First-principles data

crystal; case; theory; remark; C–O bond length [Å]; shortest C–Pt_surf bond distance [Å]; longest C–Pt bond length to the surface [Å]; vertical distance above the highest heavy atom of the adsorbate-free surface [Å]
bare Pt(111); "C atom (in CO; bonded to O, and to 3 Pt of the surface) of the adsorbed product of the step CCTBA → CO* + C11H10Co2O5* (CCTBA dissociates at its Co-C bond), coverage 0.94 per nm²"; r²SCAN+rVV10; "the program warned about the relaxation's electronic state; the product may have lower forms"; 1.18; 2.08; 2.12; 1.4